Simulation summary

When the (110) facet of tetragonal Cu4ScY5 (P4/mmm, no. 123) (9.7 Å thick) is calculated with r2SCAN meta-GGA, the mean distance to the nearest neighbour is 2.849 Å, the distance between the film's outermost nuclei is 7.535 Å and the shortest distance between two atoms is 2.786 Å.